Simulation summary

With PBEsol+DMFT, we obtain for monoclinic Na2ScCrO4 (space group P2/m) a largest lasting moment of a d shell in the paramagnet of 2.933 μB and a largest instantaneous moment of a d shell of 3.072 μB.
With PBEsol+DMFT, we obtain for monoclinic FeNi4Cu2 (space group C2/m) a largest lasting moment of a d shell in the paramagnet of 2.399 μB and a largest instantaneous moment of a d shell of 2.662 μB.